Simulation summary

1. monoclinic ordered CsGeCl1.5Br1.5 (Cm, no. 8), +2.4% biaxial strain parallel to (001): LDA longest distance from Cs to its first shell of neighbours 3.895 Å, strain normal to the (001) plane -0.514 %
2. orthorhombic cesium peroxide (Immm, no. 71), under uniaxial strain of +3% in the [001] direction: PBEsol longest distance from Cs to its first shell of neighbours 3.121 Å, mean transverse strain -0.676 %
3. orthorhombic Cs2SnBr2I4 (Imm2, no. 44), under uniaxial strain of -1.6% in the [001] direction: PBE longest distance from Cs to its first shell of neighbours 4.245 Å, mean transverse strain 0.439 %
4. CsSnBr2I (Amm2): PBEsol longest distance from Cs to its first shell of neighbours 4.231 Å
5. triclinic CsSb2Se4 (P-1, no. 2), +3% biaxial strain parallel to (001): PBEsol longest distance from Cs to its first shell of neighbours 4.396 Å, strain normal to the (001) plane -2.483 %
6. orthorhombic CsHgSbSe3 (Cmc2_1, no. 36), -2% biaxial strain parallel to (100): LDA longest distance from Cs to its first shell of neighbours 3.748 Å, strain normal to the (100) plane 1.312 %
7. Cs2PbZnBr6 (Pmm2), at 1 GPa: LDA longest distance from Cs to its first shell of neighbours 4.119 Å, change in volume -3.435 %
8. Cs4HFBr2 (Cmmm), -1.2% biaxial strain in the (010) plane: PBE longest distance from Cs to its first shell of neighbours 3.051 Å, strain normal to the (010) plane 0.999 %
9. orthorhombic Cs2HgS2 (Pbam, no. 55): PBEsol longest distance from Cs to its first shell of neighbours 4.524 Å
10. orthorhombic CsCu2Br3 (Cmcm, no. 63), -3.6% biaxial strain parallel to (001): PBE longest distance from Cs to its first shell of neighbours 3.817 Å, strain normal to the (001) plane 3.387 %
11. monoclinic CDA (P2_1/m, no. 11), under uniaxial strain of +1% in the [100] direction: PBE longest distance from Cs to its first shell of neighbours 3.759 Å, mean transverse strain -0.166 %
12. orthorhombic Cs2ZnS2 (Ibam, no. 72), +1.5% biaxial strain parallel to (001): LDA longest distance from Cs to its first shell of neighbours 3.916 Å, strain normal to the (001) plane -0.642 %
13. orthorhombic ordered Cs0.5Na0.5Cd4Bi3 (Pmmm, no. 47): PBE longest distance from Cs to its first shell of neighbours 4.907 Å
14. orthorhombic ordered CsAuBr2.5Cl0.5 (Fmm2, no. 42), +1.5% biaxial strain parallel to (001): PBE longest distance from Cs to its first shell of neighbours 4.125 Å, strain normal to the (001) plane -0.814 %
15. orthorhombic CsO3Cl (Pnma, no. 62), +3.6% biaxial strain parallel to (001): r²SCAN longest distance from Cs to its first shell of neighbours 3.436 Å
16. orthorhombic CsLuTi2O6 (Amm2, no. 38): r²SCAN longest distance from Cs to its first shell of neighbours 3.098 Å
17. CsRbFe4As4 (Cmmm): PBE longest distance from Cs to its first shell of neighbours 3.755 Å
18. CsAuBr2Cl (Cm), -2% biaxial strain in the (100) plane: PBEsol longest distance from Cs to its first shell of neighbours 3.947 Å, strain normal to the (100) plane 2.096 %